(100)-oriented WRhNi6 surface (I4/mmm, tetragonal), 3.6 Å film | r²SCAN+SOC | magnetization M 0.3 μB/atom
CaTlI3 (P2_1/m, monoclinic), two-dimensional structure, 4 layers | HSE06 | conduction band minimum below the vacuum level 2.4 eV
CuSbTe (Pnma), (100) surface, 12.8 Å film | HSEsol (remark: doubtful: it includes the strain energy of another functional's geometry) | γ_surf 0.3 J/m²
ordered Hf0.25Zr0.25Ti0.5S2 (P-1, triclinic) | r²SCAN+D3(BJ) | formation energy -1.7 eV per atom
(100)-oriented IrIn2 surface (I4/mcm, tetragonal), 12.8 Å film | LDA | computed band-gap energy 0.0 eV
Ta4IrCo (P4/mcc) | PBEsol | formation energy -0.3 eV per atom
Pt2PdTe6 (P-31m) | r²SCAN+D3(BJ) | average volume per atom 25 A^3/atom
PdAu2Zn5 (C2/m, monoclinic), nickel substituting for palladium (NiPd), 1 in 4 | PBEsol | energy of substitution 0.8 eV
ordered LaAs0.5Sb0.5 (P6_3/mmc, hexagonal), neutral antimony-site vacancy (VSb), 32-atom cell | PBEsol | D(E) averaged from about 0.4 eV below to about 0.4 eV above EF 0.457 states/eV per atom
MgAg2SiS4 (I-42m, tetragonal) | r²SCAN+D3(BJ) | average volume per atom 21 A^3/atom
Al4PN3 (Pm-3m, cubic) | r2SCAN | average volume per atom 10 A^3/atom
Fr2NaRhF6 (Fm-3m, cubic), lead substituting for sodium (PbNa), 1 in 4 | r2SCAN | net magnetic moment of the simulation cell (spin only) 1 μB | largest local spin magnetic moment μ_spin 0.262 μB
(010)-oriented La4AuBr5 surface (C2/m, monoclinic), 6.1 Å film | r2SCAN | computed band-gap energy 0.0 eV
YNi2CuGa4 (R-3m) | SevenNet-l3i5 (machine-learned potential) | bulk modulus 109 GPa
Ti2Sn (P6_3/mmc, hexagonal), lutetium substituting for titanium (LuTi) (11-fold site), 4.17% Lu | r2SCAN | lattice parameter a 4.754 angstrom | cell parameter along the c axis 5.652 angstrom | avg. dopant–NN distance (11 neighbors) 3.010 angstrom | relative variation of the volume per atom 1.605 %
TaWMo3N5 (P3m1), neutral Ta-on-W antisite, 40-atom cell, from the pure elements | r²SCAN+rVV10 | E_f -2.3 eV
Sc4Pt2CuZn, (11-20) film, about 9 Å thick ({110} on the underlying cubic axes), with Ni for the outermost Cu | r2SCAN | electron work function 3.6 eV
(10-10)-oriented C14 CeOs2 surface (P6_3/mmc, hexagonal), 9.2 Å film | PBEsol | D(E) averaged from about 0.2 eV below to about 0.2 eV above EF 2.138 states/eV per atom
SrZn4Si3 (P4/mmm), Zr substituting for Sr, 1 in 4 | r²SCAN+SOC | D(E) averaged from about 0.4 eV below to about 0.4 eV above EF 0.256 states/eV per atom
Ge2Te3 (P-31m, trigonal) | r²SCAN+rVV10 | D(E) averaged from about 0.4 eV below to about 0.4 eV above EF 0.359 states/eV per atom
CuAu-type NbIr, tungsten substituting for iridium (WIr), 1 in 16 | HSE06 | D(E) averaged from about 0.4 eV below to about 0.4 eV above EF 0.574 states/eV per atom
(10-11)-oriented Ir4Ni surface (R-3m, rhombohedral), 9.3 Å film | vdW-DF | electron work function 5.0 eV
HfPd6Al (P4/mmm, tetragonal), neutral aluminum-site vacancy (VAl), 32-atom cell | r2SCAN | D(E) averaged from about 0.4 eV below to about 0.4 eV above EF 0.601 states/eV per atom
Ti7Co6 (R-3m, rhombohedral) | vdW-DF2 | computed band-gap energy 0.0 eV
silver indium diselenide (R-3m, rhombohedral) | PBEsol | computed band-gap energy 0.0 eV [measured: AgInSe2 (chalcopyrite, I-42d): band gap 1.2 eV (298 K)]
Y6As2SbBi3 (P-1, triclinic), lanthanum substituting for yttrium (LaY) (next to 3 As and 3 Bi), 1 in 18 | HSE06 | D(E) averaged from about 0.4 eV below to about 0.4 eV above EF 0.111 states/eV per atom
La3RhSe2, (001) surface slab, about 9 Å thick (on the ordered crystal's own axes), with Te for the outermost Se | PBEsol | average nearest-neighbor distance ⟨dNN⟩ 2.875 angstrom | height difference Δz between the highest and lowest atoms 7.046 angstrom | distance from a substituent to the closest unsubstituted atom of the slab 3.137 angstrom
(100)-oriented BaH2TeO2F4 surface (Pmn2_1, orthorhombic), 12.3 Å film | SevenNet-0 (machine-learned potential) | γ_surf 0.2 J/m²
(010)-oriented RaAg2SnS4 surface (I222, orthorhombic), 14.5 Å film | HSE12s | computed direct band gap 2.187 eV
Sr2Pt3Ga4Sn (P-4m2, tetragonal) | optB88-vdW | D(E) averaged from about 0.4 eV below to about 0.4 eV above EF 0.465 states/eV per atom
Sr2CaZn3Sn4 (P-4m2, tetragonal), neutral strontium-site vacancy (VSr), 30-atom cell | PBEsol | D(E) averaged from about 0.4 eV below to about 0.4 eV above EF 0.360 states/eV per atom
Cu5Si2S7 (P1, triclinic), cadmium substituting for copper (CdCu) (site 3 of 3), 1 in 10 | MS-PBEl | D(E) averaged from about 0.4 eV below to about 0.4 eV above EF 0.374 states/eV per atom